Computed values

[r2SCAN meta-GGA] Al3Zr12Sc [P4/mmm], neutral V(Al) defect (site 2 of 2), 32-atom cell, from the pure elements: formation enthalpy = 3.76 eV